DFT results

crystal	system	functional	remark	reaction energy for dissociation at 0 K [eV]
gas-phase dissociation GeF(dmamp)⁻ (rearranged) → Ge(dmamp)⁻ (rearranged) + F	dmamp: 1-dimethylamino-2-methyl-2-propoxo	ωB97M-V//ωB97X-D3(BJ)	not checked against measurements; the ion is at best metastable; a dipole-bound anion wouldn't show in this basis	5.47